Calculated properties

| Compound | Space group | Case | Theory | Result |
|---|---|---|---|---|
| aluminum | Fm-3m | Si_Al + N_i defect complex, 108-site supercell, 3.34 Å apart, sharing 2 host neighbours, N beside 4 Al | r2SCAN | relaxation volume change ΔV_rel on pairing -0.1 Å^3; maximum host-atom displacement 0.14 Å; net Bader charge of silicon -1.66 e; minimum Si-Al distance 2.75 Å; Si off-site displacement 0.07 Å; net Bader charge of nitrogen -2.46 e |
| molybdenum | Im-3m | Ti_Mo + N_i defect complex, 108-site supercell, 2.15 Å apart, sharing 4 host neighbours, N beside 5 Mo | r2SCAN | relaxation volume change ΔV_rel on pairing 0.1 Å^3; maximum host-atom displacement 0.35 Å; net Bader charge of titanium 1.28 e; minimum Ti-Mo distance 2.76 Å; Ti off-site displacement 0.09 Å; net Bader charge of nitrogen -1.55 e |
| copper | Fm-3m | Al_Cu + H_i defect complex, 108-site supercell, 4.00 Å apart, sharing 1 host neighbour, H beside 6 Cu | r2SCAN | relaxation volume change ΔV_rel on pairing 0.0 Å^3; maximum host-atom displacement 0.05 Å; net Bader charge of aluminum 1.76 e; minimum Al-Cu distance 2.52 Å; Al off-site displacement 0.01 Å; net Bader charge of hydrogen -0.28 e |
| metallic rhodium | Fm-3m | interstitial-interstitial N–O complex, 108-site supercell, 3.32 Å apart, sharing 1 host neighbour, N beside 6 Rh, O beside 4 Rh | r2SCAN | relaxation volume change ΔV_rel on pairing 0.3 Å^3; maximum host-atom displacement 0.28 Å; net Bader charge of nitrogen -0.88 e; minimum N-Rh distance 1.94 Å; net Bader charge of oxygen -0.85 e; minimum O-Rh distance 1.91 Å |
| Ir | Fm-3m | H-O pair (interstitial H and O off-centre on a vacant Ir site), 108-site supercell, 5.18 Å apart, sharing no host neighbours, H beside 6 Ir, O beside 3 Ir | r2SCAN | relaxation volume change ΔV_rel on pairing -0.1 Å^3; maximum host-atom displacement 0.10 Å; net Bader charge of hydrogen 0.01 e; minimum H-Ir distance 1.92 Å; net Bader charge of oxygen -0.79 e; minimum O-Ir distance 2.00 Å |
| CuAl2 | I4/mcm | N-N pair (interstitial N), θ phase structure, 96-site supercell, 4.37 Å apart, sharing no host neighbours, each N beside 4 Al | r2SCAN | relaxation volume change ΔV_rel on pairing 0.2 Å^3; maximum host-atom displacement 0.24 Å; minimum N-Al distance 1.88 Å |
| nickel monosilicide | Pnma | Al_Si–O_Ni pair with O off-center, MnP type structure, 96-site supercell, 3.64 Å apart, on lattice sites 4.09 Å apart, sharing no host neighbours, O beside 3 Si | r2SCAN | relaxation volume change ΔV_rel on pairing -0.1 Å^3; maximum host-atom displacement 0.29 Å; net Bader charge of aluminum 1.91 e; minimum Al-Ni distance 2.35 Å; Al off-site displacement 0.08 Å; net Bader charge of oxygen -1.74 e |
| ruthenium metal | P6_3/mmc | pair of carbon interstitials, 96-site supercell, 2.45 Å apart, sharing 3 host neighbours, each C beside 6 Ru | r2SCAN | relaxation volume change ΔV_rel on pairing -0.1 Å^3; maximum host-atom displacement 0.15 Å; net Bader charge of carbon -0.80 e; minimum C-Ru distance 1.96 Å |
| elemental silver | Fm-3m | In-Pd complex formed by replacing two Ag atoms with one In and one Pd, 108-site supercell, 5.04 Å apart, on lattice sites 5.03 Å apart, sharing 2 host neighbours | r2SCAN | relaxation volume change ΔV_rel on pairing 0.4 Å^3; maximum host-atom displacement 0.04 Å; net Bader charge of indium 0.47 e; minimum In-Ag distance 2.92 Å; In off-site displacement 0.00 Å; net Bader charge of palladium -0.24 e |